DFT results

Ta5N6 (P6_3/mcm, hexagonal), diffusion of interstitial F by r2SCAN (remark: not checked against measurements; the real crystal is probably full of vacancies, unlike this ideal one) => Em (3D diffusion, without ZPE) 3.42 eV, zero-point-corrected energy barrier to three-dimensional migration 3.43 eV
W (Pm-3n), B migration by the interstitial mechanism by PBEsol on rescaled r2SCAN geometries (remark: the same calculation in r2SCAN missed its lab check on diffusivities) => Em (3D diffusion, without ZPE) 0.66 eV, energy barrier to diffusion in 3D with zero-point vibrational energy from r2SCAN 0.63 eV
Zr (P6_3/mmc, hexagonal), diffusion of interstitial C by r2SCAN+rVV10 on rescaled r2SCAN geometries (remark: the same calculation in r2SCAN missed its lab check on diffusivities) => Em (3D diffusion, without ZPE) 2.40 eV, energy barrier to diffusion in 3D with zero-point vibrational energy from r2SCAN 2.37 eV
PtAl2 (Fm-3m), B migration by the interstitial mechanism, at rest B takes a site of Pt and pushes that atom out by RPBE on rescaled r2SCAN geometries (remark: not checked against measurements; the lowest interstitial has a host atom off its site, which may take a high barrier to reach; in the undisturbed crystal it would dissolve less, bind to vacancies much more strongly and perhaps move faster; reaching this path from the most stable site may cost more) => Em (3D diffusion, without ZPE) 1.15 eV, energy barrier to diffusion in 3D with zero-point vibrational energy from r2SCAN 1.18 eV
WN (Pm-3m, cubic), diffusion of interstitial C, via a kick-out step in which C replaces a lattice N atom by RPBE on rescaled r2SCAN geometries (remark: not checked against measurements; a lower path may have been missed; reaching this path from the most stable site may cost more) => Em (3D diffusion, without ZPE) 5.23 eV, energy barrier to diffusion in 3D with zero-point vibrational energy from r2SCAN 5.22 eV
Pd (Fm-3m, cubic), diffusion of interstitial I by RPBE on rescaled r2SCAN geometries (remark: not checked against measurements; run without spin, though r2SCAN would give the crystal moments; the small cell strains the interstitial, raising its energy; the small cell strains the saddle, raising its energy) => Em (3D diffusion, without ZPE) 0.51 eV, energy barrier to diffusion in 3D with zero-point vibrational energy from r2SCAN 0.50 eV
Ta4N3 (I4/mmm), C migration by the interstitial mechanism, on the way C takes a site of N and pushes that atom out by PBEsol on rescaled r2SCAN geometries (remark: not checked against measurements; a lower path may have been missed) => Em (3D diffusion, without ZPE) 4.75 eV, energy barrier to diffusion in 3D with zero-point vibrational energy from r2SCAN 4.73 eV
V (Im-3m, cubic), diffusion of interstitial F by PBEsol on rescaled r2SCAN geometries (remark: not checked against measurements; run without spin, though r2SCAN would give the crystal moments) => Em (3D diffusion, without ZPE) 0.67 eV, energy barrier to diffusion in 3D with zero-point vibrational energy from r2SCAN 0.66 eV